- 84R-SiC: r2SCAN NN Si–C separation 1.88 Å
- Y5PdS4 [C2/m]: r2SCAN mean Y Bader volume 15.4 Å3, mean Pd Bader volume 32.2 Å3, mean S Bader volume 27.3 Å3
- Cl6 Fr2 Na1 U1 [Fm3̄m]: r2SCAN+U modulus of the U atomic spin moment with SO coupling 2.60 μ_B, net spin moment with SOC 2.90 μB per formula unit
- Cl8 Cu1 Li2 Pu1 [P1̄]: r2SCAN+rVV10 n-type DOS effective mass 17 mₑ, conduction band effective density of states N_c at 300 K 1.7e+21 cm^-3, energy separation to the next conduction band of the same spin 0.15 eV, effective mass of a hole (m*_h) 9.4 mₑ, hole DOS effective mass 8.9 mₑ, 300 K effective density of valence-band states N_V 6.7e+20 cm^-3
- GdNpRu2 [P4/mmm]: r2SCAN real part ε_1 of the complex permittivity for 633 nm light -3.4, imaginary part of the dielectric constant at a wavelength of 633 nm 25
- HfAu2Zn [P63/mmc]: r2SCAN lightness (L*) 72, CIELAB red-green coordinate a* 0.00, CIELAB b* (+ yellow, − blue) -4, C*_ab 4
- KCd3Cl7·4H2O [P21/m]: r2SCAN+rVV10 effective mass of electrons in the layer plane 0.42 mₑ, n-type DOS effective mass 0.43 mₑ, conduction band effective density of states N_c at 300 K 7.2e+18 cm^-3, gap to the next-higher conduction band 0.59 eV, effective mass of a hole (m*_h) 3.4 mₑ, hole mass m_h along the layers 2.9 mₑ
- Pu2 Se4 Sr1 [Cmcm]: r2SCAN+rVV10 NN Pu–Se separation 2.83 Å, NN Sr–Se separation 3.03 Å